Simulation summary

amorphous InGaZnO4 with a low mass density of 5.53 g cm⁻³, O vacancy holding one H (charge 0; as H on metal; the missing O was bonded to 2 In and 1 Ga; nearest metals Ga at 1.7 Å, In at 2.6 Å, Ga at 2.9 Å, Zn at 3.2 Å and Ga at 3.5 Å); LAK on r²SCAN geometries (remark: not checked against measurements; a learned potential made the glass; it may ionize in a larger cell; this form is never the stable one in HSE06); RMS field spread σB of the whole In, Ga and H EPR hyperfine pattern about its center of gravity: 510.8 mT; RMS field spread σB of the whole In, Ga and H EPR hyperfine pattern about its center of gravity (largest single-nucleus contribution excluded): 35.7 mT; spin participation ratio (as a fraction of a cell of about 170 atoms): 0.051
a-Ga-Zn-O (cation ratio Ga:Zn = 5:1), O vacancy holding one H (charge 0; as H on metal; the missing O was bonded to 3 Ga; nearest metals Ga at 1.7 Å, Ga at 1.8 Å, Ga at 2.4 Å, Ga at 3.4 Å and Ga at 3.7 Å); LAK on r²SCAN geometries (remark: not checked against measurements; a learned potential made the glass; this form is never the stable one in HSE06); RMS field spread σB of the whole In, Ga and H EPR hyperfine pattern about its center of gravity: 51.3 mT; RMS field spread σB of the whole In, Ga and H EPR hyperfine pattern about its center of gravity (largest single-nucleus contribution excluded): 22.1 mT; spin participation ratio (as a fraction of a cell of about 170 atoms): 0.043
amorphous In-Ga-Zn oxide (In:Ga:Zn = 1:2:1), O vacancy (charge +1; the missing O was bonded to 2 Ga and 1 Zn; nearest metals Zn at 1.8 Å, Ga at 1.9 Å, Ga at 2.3 Å, Ga at 2.9 Å and Ga at 3.6 Å); HSE06 on r²SCAN geometries (remark: not checked against measurements; a learned potential made the glass; this form is never the stable one in HSE06); RMS field spread σB of the whole In, Ga and H EPR hyperfine pattern about its center of gravity: 80.9 mT; RMS field spread σB of the whole In, Ga and H EPR hyperfine pattern about its center of gravity (largest single-nucleus contribution excluded): 14.7 mT; spin participation ratio (as a fraction of a cell of about 170 atoms): 0.032
amorphous In-Ga oxide (In:Ga = 1:5), O vacancy (charge +1; the missing O was bonded to 1 In and 2 Ga; nearest metals Ga at 1.7 Å, In at 1.9 Å, Ga at 2.3 Å, Ga at 3.2 Å and Ga at 3.4 Å); LAK on r²SCAN geometries (remark: not checked against measurements; a learned potential made the glass; this form is never the stable one in HSE06); RMS field spread σB of the whole In, Ga and H EPR hyperfine pattern about its center of gravity: 125.2 mT; RMS field spread σB of the whole In, Ga and H EPR hyperfine pattern about its center of gravity (largest single-nucleus contribution excluded): 59.1 mT; spin participation ratio (as a fraction of a cell of about 180 atoms): 0.044
a-Ga-Zn-O (cation ratio Ga:Zn = 1:1), O vacancy (charge +1; the missing O was bonded to 1 Ga and 2 Zn; nearest metals Ga at 1.6 Å, Zn at 1.9 Å, Zn at 1.9 Å, Zn at 3.4 Å and Zn at 3.5 Å); r2SCAN (remark: not checked against measurements; a learned potential made the glass; this form is never the stable one in HSE06); RMS field spread σB of the whole In, Ga and H EPR hyperfine pattern about its center of gravity: 27.3 mT; RMS field spread σB of the whole In, Ga and H EPR hyperfine pattern about its center of gravity (largest single-nucleus contribution excluded): 5.4 mT; spin participation ratio (as a fraction of a cell of about 160 atoms): 0.073
amorphous mixed oxide of indium, gallium and zinc in the atomic proportions 1:3:6, O vacancy (charge +1; the missing O was bonded to 1 Ga and 3 Zn; nearest metals Ga at 1.8 Å, Zn at 1.9 Å, Zn at 2.3 Å, Zn at 2.7 Å and Zn at 3.0 Å); LAK on r²SCAN geometries (remark: not checked against measurements; a learned potential made the glass; this form is never the stable one in HSE06); RMS field spread σB of the whole In, Ga and H EPR hyperfine pattern about its center of gravity: 43.8 mT; RMS field spread σB of the whole In, Ga and H EPR hyperfine pattern about its center of gravity (largest single-nucleus contribution excluded): 6.6 mT; spin participation ratio (as a fraction of a cell of about 150 atoms): 0.061
amorphous In-Ga-Zn oxide (In:Ga:Zn = 3:1:2), interstitial H (charge 0; with a neutral H atom or a hole on O); r2SCAN (remark: not checked against measurements; a learned potential made the glass; such forms are almost never the stable ones; most sites ionize in HSE06); SD of the complete ESR hyperfine pattern from In, Ga and H (9-site average): 21.9 mT; rms width of the whole ESR spectrum from In, Ga and H hyperfine splittings (smallest of 9 sites): 12.9 mT; rms width of the whole ESR spectrum from In, Ga and H hyperfine splittings (largest of 9 sites): 31.8 mT; 1σ spread over 9 sites in the rms width of the full EPR spectrum due to In, Ga and H hyperfine splittings: 7.1 mT
amorphous mixed oxide of indium, gallium and zinc in the atomic proportions 1:4:1, O vacancy (charge +1; the missing O was bonded to 3 In and 1 Ga; nearest metals Ga at 1.9 Å, In at 2.3 Å, In at 2.6 Å, In at 2.6 Å and Ga at 3.2 Å); r2SCAN (remark: not checked against measurements; a learned potential made the glass; this form is never the stable one in HSE06); RMS field spread σB of the whole In, Ga and H EPR hyperfine pattern about its center of gravity: 101.3 mT; RMS field spread σB of the whole In, Ga and H EPR hyperfine pattern about its center of gravity (largest single-nucleus contribution excluded): 63.9 mT; spin participation ratio (as a fraction of a cell of about 170 atoms): 0.063
amorphous In-Ga-Zn oxide (In:Ga:Zn = 3:2:1), O vacancy (charge +1; the missing O was bonded to 1 In, 1 Ga and 2 Zn; nearest metals Ga at 1.9 Å, Zn at 2.2 Å, Zn at 2.2 Å, In at 2.4 Å and In at 3.5 Å); LAK on r²SCAN geometries (remark: not checked against measurements; a learned potential made the glass; it may ionize in a larger cell; this form is never the stable one in HSE06); RMS field spread σB of the whole In, Ga and H EPR hyperfine pattern about its center of gravity: 52.8 mT; RMS field spread σB of the whole In, Ga and H EPR hyperfine pattern about its center of gravity (largest single-nucleus contribution excluded): 16.0 mT; spin participation ratio (as a fraction of a cell of about 170 atoms): 0.043
a-In-Ga-O (cation ratio In:Ga = 1:2), O vacancy (charge +1; the missing O was bonded to 2 In and 1 Ga; nearest metals Ga at 1.9 Å, In at 2.1 Å, In at 2.4 Å, Ga at 3.0 Å and Ga at 3.4 Å); HSE06 on r²SCAN geometries (remark: not checked against measurements; a learned potential made the glass; this form is never the stable one in HSE06); RMS field spread σB of the whole In, Ga and H EPR hyperfine pattern about its center of gravity: 213.8 mT; RMS field spread σB of the whole In, Ga and H EPR hyperfine pattern about its center of gravity (largest single-nucleus contribution excluded): 40.1 mT; spin participation ratio (as a fraction of a cell of about 180 atoms): 0.046
amorphous In-Ga oxide (In:Ga = 1:1), O vacancy (charge +1); HSE06 on r²SCAN geometries (remark: not checked against measurements; a learned potential made the glass; such forms are almost never the stable ones; some sites may ionize in a larger cell; some sites aren't minima in HSE06); SD of the complete ESR hyperfine pattern from In, Ga and H (26-site average): 235.9 mT; rms width of the whole ESR spectrum from In, Ga and H hyperfine splittings (smallest of 26 sites): 48.1 mT; rms width of the whole ESR spectrum from In, Ga and H hyperfine splittings (largest of 26 sites): 819.3 mT; 1σ spread over 26 sites in the rms width of the full EPR spectrum due to In, Ga and H hyperfine splittings: 208.5 mT